Simulation summary

- BiSbO4 (space group Cmmm, #65): DFT-HSE06 median optical transition energy 7.505 eV
- Sr2FeNbO6 (space group Fm-3m, #225): DFT (LDA) (remark: doubtful: it includes the strain energy of another functional's geometry) ΔH_f -2.97 eV atom⁻¹
- Nb4GaC2 (space group R-3m, #166), -2% [11-20] uniaxial strain: DFT-r2SCAN DOS near E_F (about ±0.2 eV) 0.414 states/eV per atom, ΔE vs. the undeformed cell 5.072 meV atom⁻¹, uniaxial normal stress (compression negative) -5.811 GPa
- Cu2CrSiSe4 (space group Pmn21, #31), +3.6% (100) biaxial strain: DFT-PBEsol mean atomic volume 21.6 Å³/atom
- MnFe (space group P4/nmm, #129): BEEF-vdW DOS near E_F (about ±0.2 eV) 1.311 states/eV per atom, ⟨v_F⟩ 1.914 10⁵ m/s, DOS spin polarization near E_F 53.72 %, maximum local spin moment 2.308 μB
- CrRh5 (space group P4/mmm): DFT (LDA) DOS near E_F (about ±0.2 eV) 1.168 states/eV per atom
- Rh5Ni (space group Cmmm, #65): SevenNet-0 (machine-learned potential) ΔH_f 0.02 eV atom⁻¹
- Si2H2Cl4 (space group P21/c): HISS+SOC theoretical bandgap 6.41 eV